Task: estimate the rev-vdW-DF2 on r2SCAN+rVV10 geometries result for Pt/1H-MoS2 free-standing monolayer with a four-S vacancy cluster made of two adjacent empty columns (one Pt atom) (remark: the same calculation in r2SCAN+rVV10 missed its lab check).
Answer: adsorption energy at the most stable site, relative to the isolated atom (positive = bound) 5.55 eV, energy of the transition state for crossing the sheet, with the free atom as zero -4.04 eV, energy at the most stable site relative to an adatom on the pristine sheet -2.47 eV and ΔETS for passing through the sheet (ref. adatom on pristine sheet) -0.96 eV

Q: What does HSE06+rVV10 on r2SCAN+rVV10 geometries give for one In atom on free-standing pristine monolayer 1H-MoTe2 (remark: the same calculation in r2SCAN+rVV10 missed its lab check)?
A: The adsorption energy at the most stable site, relative to the isolated atom (positive = bound) is 1.45 eV and the energy of the transition state for crossing the sheet, with the free atom as zero is 1.13 eV.

Task: estimate the r2SCAN+rVV10 result for lone Ni adatom on a suspended 1H-MoS2 sheet, one layer thick, with a 21.8° tilt boundary of pentagons and heptagons with Mo-Mo bonds (remark: this method missed its lab check).
Answer: adsorption energy at the most stable site, relative to the isolated atom (positive = bound) 4.79 eV, energy of the transition state for crossing the sheet, with the free atom as zero -3.82 eV, energy relative to bulk Ni at its deepest site 0.05 eV, energy of the penetration transition state referenced to bulk Ni 1.03 eV, energy at the most stable site relative to an adatom on the pristine sheet -1.52 eV and ΔETS for passing through the sheet (ref. adatom on pristine sheet) -0.55 eV

Task: estimate the r2SCAN+rVV10 result for one gold atom on an unsupported 1T-HfS2 monolayer with two sulfur vacancies, one on each side, at the closest possible distance (remark: this method missed its lab check).
Answer: adsorption energy at the most stable site, relative to the isolated atom (positive = bound) 4.64 eV, energy of the transition state for crossing the sheet, with the free atom as zero -3.23 eV, energy relative to bulk Au at its deepest site -0.83 eV, energy of the penetration transition state referenced to bulk Au 0.59 eV, energy at the most stable site relative to an adatom on the pristine sheet -3.41 eV and ΔETS for passing through the sheet (ref. adatom on pristine sheet) -1.99 eV

Task: estimate the RPBE on rescaled r2SCAN geometries result for the Ta_Cu-C_i pair in Cu (Fm-3m, #225) (108-site supercell, pair separation 1.98 Å, 4 common host neighbors, C coordinated by 5 Cu) (remark: not checked against measurements).
Answer: binding energy (positive for attraction) 0.978 eV

Task: estimate the RPBE on r2SCAN+rVV10 geometries result for Ir/1H-MoSe2 free-standing monolayer with a four-Se vacancy cluster made of two adjacent empty columns (one Ir atom) (remark: the same calculation in r2SCAN+rVV10 missed its lab check).
Answer: adsorption energy at the most stable site, relative to the isolated atom (positive = bound) 5.53 eV, energy of the transition state for crossing the sheet, with the free atom as zero -4.97 eV, energy at the most stable site relative to an adatom on the pristine sheet -3.34 eV and ΔETS for passing through the sheet (ref. adatom on pristine sheet) -2.78 eV

Task: estimate the HSE06-D3(BJ) on r2SCAN+rVV10 geometries result for one F atom on free-standing monolayer 1H-MoS2 with O in place of one S of the upper face (remark: barely checked against measurements).
Answer: adsorption energy at the most favorable site (isolated-atom reference, positive if exothermic) 1.14 eV and energy relative to ½ F2 (at its deepest site) -0.38 eV

Q: What does rev-vdW-DF2 on r2SCAN+rVV10 geometries give for W/1H-WSe2 free-standing monolayer with a four-Se vacancy cluster made of two adjacent empty columns (one W atom) (remark: the same calculation in r2SCAN+rVV10 missed its lab check)?
A: The adsorption energy at the most stable site, relative to the isolated atom (positive = bound) is 6.66 eV, the energy of the transition state for crossing the sheet, with the free atom as zero is -5.55 eV, the energy at the most stable site relative to an adatom on the pristine sheet is -5.34 eV and the ΔETS for passing through the sheet (ref. adatom on pristine sheet) is -4.23 eV.